Simulation summary

| Compound | Case | Method | Remark | Result |
|---|---|---|---|---|
| sapphire (Al₂O₃) | C_O-Mg_Al associate, charge 0, spin 1/2, about C1 symmetry, nucleus: Al with 5 O at 1.79 to 2.06 Å and 1 C at 2.00 Å, 2.0 Å from the atom with the most spin | r²SCAN on HSE06 geometries | the sign means little, as η is near 1 | e²qQ/h of ²⁷Al -6.53 MHz |
| AlN (aluminum nitride) | Si_Al-Ti_Al associate, charge -1, spin 3/2, about C1 symmetry, nucleus: Al with 4 N at 1.80 to 1.90 Å, 3.19 Å from the atom with the most spin | r²SCAN on HSE06 geometries | - | e²qQ/h of ²⁷Al -5.55 MHz; atomic spin population (Voronoi partitioning) 0.018 electrons |